DFT results

formula, space group, case, theory, remark, result
amorphous Ga-Zn oxide (Ga:Zn = 5:1), -, "O atom (bonded to 3 Ga; 3.26 Å from the defect) at an O vacancy (charge 0; the missing O was bonded to 2 Ga and 1 Zn; nearest metals Ga at 1.2 Å, Ga at 1.6 Å, Zn at 2.5 Å, Ga at 3.1 Å and Ga at 3.3 Å)", HSE06 on r²SCAN geometries, such values missed their lab check; a learned potential made the glass, NQCC C_Q for ¹⁷O 6.02 MHz
amorphous InGaZnO4 of low density (5.24 g/cm³), -, "In atom (neighbours O at 2.05, 2.06, 2.06 and 2.11 Å; nearest metal Zn at 3.15 Å; 3.94 Å from the defect) at an O vacancy with one H 2.5 Å away (charge 0; as H on metal; the missing O was bonded to 1 In, 1 Ga and 1 Zn; the metals nearest to the vacant site are In at 2.0 Å, Zn at 2.2 Å, In at 2.6 Å, Ga at 3.1 Å and Zn at 3.1 Å)", HSE06 on r²SCAN geometries, not checked against measurements; a learned potential made the glass; this method's Ga and In couplings were 30 to 70% too small in two measured radicals; the isotropic part lacks core polarization; this form is never the stable one in HSE06, a_iso(¹¹⁵In) 36.2 MHz; principal ¹¹⁵In hyperfine coupling constant of least magnitude 35.4 MHz; A_mid(¹¹⁵In) (hyperfine principal value of intermediate magnitude) 36.1 MHz; largest-magnitude principal value of the ¹¹⁵In hyperfine tensor 37.1 MHz
2H-MoS2, P63/mmc, "N on S's site next to W on Mo's site, 2H polytype, at the measured lattice, charge 0, Cs symmetry, local vibrational mode: the 2nd highest of 3", r2SCAN, -, vibrational frequency in the harmonic approximation 577 cm-1; localised-mode wavenumber in the harmonic approximation for ¹⁵N rather than ¹⁴N on the defect's N site 559 cm-1
monoclinic HfO2(010) sandwiched between W(110) electrodes with 5.6 additional O atoms/nm², -, "W atom (bonded to 10 W at 2.59 to 3.18 Å, 1 Si at 2.68 Å and 1 Hf at 3.34 Å; bonded to the added Si; in the electrode's outer plane) at Si on Hf's site (2.0 Å into the monoclinic HfO2(010) from the electrode's outer plane) in a stack", PBEsol ΔSCF on r²SCAN geometries, atoms' shifts narrowly missed their lab check; one small model of the interface; includes a wider rearrangement of the stack, "W 4f7/2 BE (vs. E_F, calibrated to one measured line) 30.70 eV; W 4f XPS chemical shift from the mean line of the electrode interior in the defect-free stack -0.44 eV; W 4f initial-state shift with respect to the average binding energy in the electrode interior of the defect-free stack -0.34 eV; contribution of final-state effects to the tungsten 4f XPS shift from the mean peak position inside the electrode of the defect-free system -0.10 eV"
"hydroxylated anatase TiO2(001), with 4.7 terminal OH per nm²", -, "reaction OH* + H2O2 → OOH* + H2O (surface group's replacement), 1.28 nm² cell", ωB97M-V//r²SCAN+rVV10, not checked against measurements, "precursor-state adsorption energy before reaction (negative = bound) -0.73 eV; E(separated products) − E(separated reactants) 0.03 eV; E(separated products, best site found) − E(separated reactants) -0.24 eV; pre-desorption reaction energy, from separated reactants to adsorbed products -0.60 eV; product desorption energy 0.63 eV"
the transition state of the gas-phase ligand exchange ReF6 + AlH(CH3)2 → ReHF5 + Al(CH3)2F, -, "doublet path, step 2 of 2", ωB97X-D3(BJ), -, r_Al–F (bond formed during the reaction) 1.75 Å; Mayer bond order for the aluminum–fluorine bond established in the course of the reaction 0.75
bare RuO2(110), -, "ordered monolayer of the phosphonic acid C18H39O3P (R-PO(OH)2 → RPO3H* + H*, R = octadecyl, H* on a surface anion), 3.4 molecules per nm², 2 per cell", rev-vdW-DF2, "not checked against measurements; r2SCAN+rVV10's magnetism here may be an artefact; a proton has passed between the heads, so the equation gives their average form; without spin, though the layer may be magnetic", energy change per molecule on reaction of the gas with the uncoated surface (negative if energy is released) -4.43 eV; reaction energy per unit area relative to the uncoated surface and gas-phase molecules (negative = favorable) -15.1 eV/nm²
wurtzite InN, P63mc, Sc on In's site, r2SCAN, -, "distance between Sc and its nearest neighbor N in the 0 charge state 2.11 Å; Sc displacement from the ideal lattice site, charge state 0 0.02 Å"
alpha-quartz SiO2, -, "defect pair of S at the O position and Sn at the Si position, charge +1, spin 1/2, about C1 symmetry, nucleus: S with 1 Si at 2.17 Å and 1 Sn at 2.45 Å, part of the defect and with the most spin", r²SCAN on HSE06 geometries, -, ³³S quadrupolar coupling constant C_Q -28.9 MHz; ∫(ρ↑ − ρ↓) dV over the atom's Voronoi cell 0.800 electrons
NH3* + I* ⟶ NH2* + HI* on the mixed Ni-Si termination of NiSi(010) with axes b < a < c, -, -, RPBE//rev-vdW-DF2, -, activation barrier with respect to the separately adsorbed reactants 1.47 eV
WS2, P6_3/mmc, "2H polytype, in tension along [2-1-10], other stresses relaxed", rev-vdW-DF2, the same calculation in r2SCAN+rVV10 missed its lab check; the structure may change to another form before the highest stress, "theoretical tensile strength, taken at the first true-stress peak 19.4 GPa"
Ti(N(CH3)2)2Cl2 adsorbed on Si-terminated C49-TiSi2(021) (axes a < c < b), -, -, detailed balance with unit sticking on rev-vdW-DF2, "this method missed its lab check on binding energies; some starts fell apart, so it may be short-lived", "desorption rate constant at 200 °C, log10(k/s⁻¹) 4.0; desorption rate constant at 300 °C, log10(k/s⁻¹) 6.9; desorption rate constant at 400 °C, log10(k/s⁻¹) 8.9"